First-principles data

PBEsol+SOC run on La2Ir, (10-10) film, about 11 Å thick, with Lu for the outermost La finished: density of states N(E) averaged over approximately EF ± 0.2 eV = 0.723 states/eV per atom
DFT-PBEsol run on CoPdSi in P4/nmm, (100) slab, 10.5 Å thin film finished: density of states N(E) averaged over approximately EF ± 0.2 eV = 0.841 states/eV per atom, spin polarization near EF = -41.29 %, largest local magnetic moment (spin contribution) = 0.817 Bohr magnetons
DFT-r2SCAN run on CoIn2 in Fddd, (100) surface, 3.9 Å film finished: density of states N(E) averaged over approximately EF ± 0.2 eV = 0.408 states/eV per atom, largest local magnetic moment (spin contribution) = 1.679 Bohr magnetons
DFT-PBEsol run on Pd4Ni, (001) surface slab, ~9 Å thick ({100} of the parent cubic lattice), outermost Pd replaced by Au finished: density of states N(E) averaged over approximately EF ± 0.2 eV = 0.914 states/eV per atom, spin polarization near EF = -58.52 %, largest local magnetic moment (spin contribution) = 0.876 Bohr magnetons
mBEEF run on Ag3Al in C2/c, (001) slab, 4.7 Å thin film finished: density of states N(E) averaged over approximately EF ± 0.2 eV = 0.417 states/eV per atom
DFT-PBEsol run on Zr4N5 in C2/m, (001) surface, 20.4 Å film finished: density of states N(E) averaged over approximately EF ± 0.2 eV = 0.199 states/eV per atom
DFT-PBEsol run on Sc3Zr in P-6m2, (11-20) slab, 9.8 Å thin film finished: density of states N(E) averaged over approximately EF ± 0.2 eV = 1.743 states/eV per atom
SG4 run on Ba2MgAu6Si in R-3m, (11-20) slab, 13.5 Å thin film finished: density of states N(E) averaged over approximately EF ± 0.2 eV = 0.363 states/eV per atom